Computed values

Within HSE06 hybrid DFT, Mg_Ca in CaZn (P63/mmc, no. 194) (x_Mg = 6.25%) is found to have a density of states within about 0.4 eV of the Fermi level of 0.596 states/eV per atom.
Within r²SCAN+rVV10, Li_Cu (next to 4 Co and 8 Cu) in Co3AgCu3 (I4mm, no. 107) (substitution level 1/15) is found to have a density of states within about 0.4 eV of the Fermi level of 0.520 states/eV per atom, a spin polarisation near the Fermi level of -50.05 %, a net spin moment of the cell of 27.64 μB and a largest spin moment on one atom of 1.953 μB.
Within MS-PBEl, Ta9VMo6 (P4mm) (middle pair) is found to have a density of states within about 0.4 eV of the Fermi level of 0.902 states/eV per atom.
Within DFT (PBEsol), Ba2NiSi3 (P-62m, no. 189) is found to have a density of states within about 0.4 eV of the Fermi level of 0.385 states/eV per atom.